{"compound": "ordered Hg0.5Zn0.5Se", "space_group": "P63mc, #186", "system": "P3m1 order with 50% unlike pairs", "method": "HSE06", "calculated band gap [eV]": 0.74}
{"compound": "CuO2Sn", "space_group": "P4mm, #99", "method": "LDA+SOC", "calculated band gap [eV]": 0.00}
{"compound": "ordered PbZr0.5Ti0.5O3", "space_group": "P4/mmm, #123", "system": "started as Pmmm", "method": "PBEsol", "calculated band gap [eV]": 1.56}
{"compound": "K3Nb2O9Ta", "space_group": "Cmmm, #65", "system": "+0.5% uniaxial strain along [010]", "method": "LDA", "calculated band gap [eV]": 1.52}
{"compound": "CuSTeZn", "space_group": "R3m, #160", "method": "PBEsol", "calculated band gap [eV]": 0.00}
{"compound": "CaInP2Rb", "space_group": "P-4m2, #115", "system": "+1.2% biaxial strain in the (001) plane", "method": "PBE", "calculated band gap [eV]": 0.68}
{"compound": "MoO9W2", "space_group": "Cmmm, #65", "system": "+2% biaxial strain in the (010) plane", "method": "vdW-DF-cx", "remark": "doubtful: the gap is so narrow that the bands may be crossed or inverted", "calculated band gap [eV]": 0.10}
{"compound": "zinc tin trioxide", "space_group": "R3c, #161", "system": "-1.2% biaxial strain in the (0001) plane", "method": "PBE0@PBE", "calculated band gap [eV]": 3.56, "experiment": "unstrained ZnSnO3 (R3c): band gap 3.4 eV"}
{"compound": "parascandolaite (potassium magnesium trifluoride)", "system": "+0.5% biaxial strain in the (110) plane", "method": "MS2", "calculated band gap [eV]": 7.42}
{"compound": "hafnium dioxide", "space_group": "Pca21, #29", "system": "+1.5% biaxial strain in the (001) plane, other dimensions held", "method": "HSE06", "calculated band gap [eV]": 5.95, "experiment": "unstrained HfO2 (amorphous): band gap 5.7 eV (electron energy loss spectroscopy)"}
{"compound": "AlO3Y", "space_group": "P3m1, #156", "method": "PBE0", "calculated band gap [eV]": 5.51}
{"compound": "AlGaInP3", "space_group": "Cm, #8", "system": "-4.5% uniaxial strain along [010]", "method": "HSE06@PBE", "calculated band gap [eV]": 1.86}
{"compound": "bismuth trioxide", "space_group": "Fdd2, #43", "system": "-1% biaxial strain in the (010) plane", "method": "PBE", "calculated band gap [eV]": 1.49, "experiment": "unstrained Bi2O3 (α, monoclinic, P21/c): band gap 2.8 eV"}
{"compound": "BaZn2", "space_group": "Imma, #74", "method": "PBE", "calculated band gap [eV]": 0.00}
{"compound": "NbRu3TaTi", "space_group": "Pmm2, #25", "system": "-2.25% biaxial strain in the (001) plane", "method": "r2SCAN", "calculated band gap [eV]": 0.00}
{"compound": "As3Ga5InP3", "space_group": "P3m1, #156", "system": "at 3 GPa", "method": "HSE06@PBE", "calculated band gap [eV]": 1.51}
{"compound": "α-lithium metaaluminate", "space_group": "R-3m, #166", "system": "+1% biaxial strain in the (0001) plane", "method": "PBE+D3(BJ)", "calculated band gap [eV]": 6.19}
{"compound": "Cl2GeLa2", "space_group": "R-3m, #166", "method": "rev-vdW-DF2", "calculated band gap [eV]": 0.36}
{"compound": "HfSi4Ta", "space_group": "F222, #22", "system": "+3.6% shear strain between [100] and [010]", "method": "PBE", "calculated band gap [eV]": 0.00}
{"compound": "Sr2MgReS6", "space_group": "I4/m", "method": "PBEsol", "calculated band gap [eV]": 0.00}
{"compound": "rock-salt lanthanum monosulphide", "space_group": "Fm-3m, #225", "system": "at 0.5 GPa", "method": "PBEsol", "calculated band gap [eV]": 0.00, "experiment": "LaS (Fm-3m) at ambient pressure: band gap 0 eV (a metal, no gap)"}
{"compound": "ordered In0.75Ga0.25Te", "space_group": "P3m1, #156", "system": "-1% biaxial strain in the (0001) plane", "method": "PBE+D3(BJ)", "calculated band gap [eV]": 0.19}
{"compound": "ordered W0.5Mo0.5Se1.25Te0.75", "space_group": "P3m1, #156", "system": "+1.2% shear strain between [11-20] and [1-100]", "method": "HSE06@PBE", "calculated band gap [eV]": 0.73}
{"compound": "I3N3Ni2Sc2", "space_group": "P-6m2, #187", "method": "HSEsol", "calculated band gap [eV]": 0.00}